PET-OMat-S (machine-learned potential) run on TaV3O8 [Cmmm], +1.6% (100) biaxial strain finished: energy relative to the unstrained cell = 9.162 meV/atom, mean in-plane stress, positive in tension = 8.214 GPa
PET-OMAD-S (machine-learned potential) run on tetragonal indium monotelluride [I4/mcm], under uniaxial strain of -2.25% in the [110] direction finished: energy relative to the unstrained cell = 1.779 meV/atom, uniaxial stress, positive in tension = -0.835 GPa
PBEsol run on AgCu5Sn2 [Pm], -1% (010) biaxial strain finished: energy relative to the unstrained cell = 1.235 meV/atom, mean in-plane stress, positive in tension = -1.369 GPa
PBE run on Pb2AlNbO6 [P4/mmm], -1% (100) biaxial strain finished: energy relative to the unstrained cell = 2.775 meV/atom, mean in-plane stress, positive in tension = -3.342 GPa
PBEsol run on rock salt lithium chloride, -2% (110) biaxial strain finished: energy relative to the unstrained cell = 3.559 meV/atom, mean in-plane stress, positive in tension = -1.643 GPa
PET-OMAD-S (machine-learned potential) run on ZrVW [Imma], +2.4% biaxial strain in the (010) plane, other dimensions held finished: energy relative to the unstrained cell = 21.13 meV/atom, mean in-plane stress, positive in tension = 7.793 GPa
PBE run on YLuSi2O7 [C2], under uniaxial strain of +1.5% in the [010] direction finished: energy relative to the unstrained cell = 1.045 meV/atom, uniaxial stress, positive in tension = 1.728 GPa
LDA run on boron nitride (BN) [Fmm2], (010)-plane biaxial strain: +1.5%, cell clamped out of plane finished: energy relative to the unstrained cell = 13.18 meV/atom, mean in-plane stress, positive in tension = 15.39 GPa
PET-MAD-S 1.6 (machine-learned potential) run on SrAg2Si2 [I4/mmm], +3% (001) biaxial strain finished: energy relative to the unstrained cell = 11.95 meV/atom, mean in-plane stress, positive in tension = 3.001 GPa
rev-vdW-DF2 run on WCrSe4 [P-6m2], sheared by +1.5% between the [1-100] and [0001] axes finished: energy relative to the unstrained cell = 0.217 meV/atom, shear stress = 0.239 GPa
SevenNet-0+D3(BJ) (machine-learned potential) run on Y2OTe2 [P-6m2], under uniaxial strain of +2% in the [0001] direction finished: energy relative to the unstrained cell = 4.248 meV/atom, uniaxial stress, positive in tension = 2.510 GPa
SevenNet-l3i5 (machine-learned potential) run on EuGaAl3 [I-4m2], -2% (001) biaxial strain finished: energy relative to the unstrained cell = 3.774 meV/atom, mean in-plane stress, positive in tension = -1.440 GPa
PBE run on pyrochlore cadmium pyrotantalate, +3% (001) biaxial strain finished: energy relative to the unstrained cell = 18.04 meV/atom, mean in-plane stress, positive in tension = 7.681 GPa
GFN1-xTB (tight binding) run on molybdenum diselenide (MoSe2), 2D slab, -3% in-plane biaxial strain finished: energy relative to the unstrained cell = 18.05 meV/atom, mean in-plane stress, positive in tension = -3.106 N/m
PBEsol run on zirconium nitride chloride (ZrNCl), 2D slab, -1.2% in-plane biaxial strain finished: energy relative to the unstrained cell = 4.070 meV/atom, mean in-plane stress, positive in tension = -2.163 N/m
PBEsol run on FeGeSi [Cmmm], -3% (001) biaxial strain (remark: doubtful) finished: energy relative to the unstrained cell = 30.52 meV/atom
MACE-MPA-0+D3(BJ) (machine-learned potential) run on Ga2TeSe [P-3m1], -3.6% uniaxial strain along [0001], other dimensions held finished: energy relative to the unstrained cell = 5.675 meV/atom, uniaxial stress, positive in tension = -1.795 GPa
r²SCAN run on hafnium silicate (HfSiO4) [P21], -3% (001) biaxial strain finished: energy relative to the unstrained cell = 2.529 meV/atom, mean in-plane stress, positive in tension = -0.706 GPa
PBE run on BC2P [P2221], under uniaxial strain of -3.6% in the [100] direction, other dimensions fixed finished: energy relative to the unstrained cell = 18.91 meV/atom, uniaxial stress, positive in tension = -20.21 GPa
non-SCC DFTB (tight binding) run on silica (SiO2) [Pna21], under uniaxial strain of -0.8% in the [001] direction finished: energy relative to the unstrained cell = 0.205 meV/atom, uniaxial stress, positive in tension = -0.585 GPa
PET-OMat-S+D3(BJ) (machine-learned potential) run on Cd3ZnSe2Te2 [Cm], under uniaxial strain of -3% in the [001] direction finished: energy relative to the unstrained cell = 3.571 meV/atom, uniaxial stress, positive in tension = -1.231 GPa
PBEsol run on In2PAs [I-42d], (100)-plane biaxial strain: +2.4%, cell clamped out of plane finished: energy relative to the unstrained cell = 11.87 meV/atom, mean in-plane stress, positive in tension = 2.847 GPa
PET-MAD-S 1.6 (machine-learned potential) run on Ga4ScAlN6 [Cm], under uniaxial strain of -2.4% in the [001] direction finished: energy relative to the unstrained cell = 4.785 meV/atom, uniaxial stress, positive in tension = -5.345 GPa
LDA run on In3Al3PAs5 [P3m1], (0001)-plane biaxial strain: +3%, cell clamped out of plane finished: energy relative to the unstrained cell = 21.06 meV/atom, mean in-plane stress, positive in tension = 4.339 GPa